Calculated properties

compound; symmetry; system; theory; remark; highest phonon wavenumber at q = 0 (without LO–TO splitting) [1/cm]
AgGaSeTe; Cc; at 6 GPa; DFT-HSE06; without LO-TO splitting; 271
triclinic AsSBr; P-1, #2; under 2 GPa; r2SCAN+D3(BJ); "doubtful: it relaxed to a cell whose proportions differ from the given one's by over 8%; without LO-TO splitting"; 357
cubic Cu2ZrGe; Fm-3m, #225; -; WC; without LO-TO splitting; 206
cubic ordered Mg0.25Cd0.75S; P-43m, #215; (001) biaxial strain, ε = -1.6%; DFT-PBEsol; without LO-TO splitting; 341
rhombohedral Ge3Sn4; R3m, #160; -; DFT-r2SCAN; without LO-TO splitting; 253
NiZnGa; P42/mmc; -; DFT-PBEsol; without LO-TO splitting; 288
rhombohedral AuKF6; R-3, #148; with the lattice vectors of RbAuF6; r2SCAN+D3(BJ)-ATM; without LO-TO splitting; 620
InGa3P3Sb; R3m; -0.5% biaxial strain in the (0001) plane; DFT-r2SCAN; without LO-TO splitting; 367
monoclinic InBiS3; P2_1/m, #11; -; DFT-r2SCAN; without LO-TO splitting; 304
CoCN2; P63/mmc; -3% biaxial strain in the (0001) plane, other dimensions held; PET-OMAD-S (machine-learned potential); without LO-TO splitting; 1941
Al3TiRh4; P4/mmm; -; PET-OMAD-S (machine-learned potential); without LO-TO splitting; 382
TaWSe2Te2; P3m1; -; rVV10; without LO-TO splitting; 249
tetragonal Pt3CaB; P4mm, #99; -; HSEsol; without LO-TO splitting; 622
HfNbF6; Fm-3m; -; vdW-DF3-opt2; "doubtful: a missing or small moment may come from starting with too little spin, or none; without LO-TO splitting"; 535
orthorhombic PdK2O2; Cmc2_1, #36; -; DFT-r2SCAN; without LO-TO splitting; 533
tetragonal Mg3BN3; P4/mmm, #123; -; DFT-PBEsol; without LO-TO splitting; 1744